Computed values

- Ba3PbO [P63/mmc], temperature: 300, bands: hse06, doping: 20: Boltzmann transport in two models of scattering (r2SCAN's bands fitted to HSE06's, with spin-orbit coupling) two-signed Seebeck coefficient S (T = 300 K) 0.0 μV/K